{"formula": "product adduct in the gas-phase ligand-exchange reaction of RuF5 with SiH(CH3)3 to give RuHF4 and SiF(CH3)3", "case": "quartet", "xc": "ωB97X-D3(BJ)", "S − ΣS(free reactants) at 298 K, 1 bar [J/(mol K)]": -132.2, "net Hirshfeld charge on the first reactant moiety [e]": -0.34, "net unpaired spin population on the atoms from the first reactant": 3.02}
{"formula": "amorphous In-Ga oxide (In:Ga = 2:1)", "case": "In atom (bonded to 5 O at 2.08 to 2.24 Å), defect-free, quenched sample 3", "xc": "LAK on r2SCAN geometries", "remark": "such values missed their lab check, which had only other elements; a learned potential made the glass", "indium-115 quadrupolar coupling C_Q [MHz]": 150}
{"formula": "amorphous In-Ga-Zn-O (In:Ga:Zn = 10:1:1)", "case": "In atom (bonded to 5 O at 2.04 to 2.55 Å), defect-free, quenched sample 7", "xc": "r2SCAN with semicore states", "remark": "such values missed their lab check, which had only other elements; a learned potential made the glass", "indium-115 quadrupolar coupling C_Q [MHz]": 314}
{"formula": "Q³ α-cristobalite SiO2(101) surface (4.9 SiOH nm⁻²)", "case": "band of the antisymmetric Si-O stretch of O bonded to two Si (one mode per cell) at the reacting site after the step O-SiMe3* + SiCl4 → O-SiCl3* + SiMe3Cl (earlier: SiMe3(NMe2) binds at O-H and loses NMe2 as HNMe2), 1.6 nm² cell", "xc": "HSE06-D3(BJ)", "remark": "the product may have lower forms", "mean length of the bonds involved in the stretch [Å]": 1.607}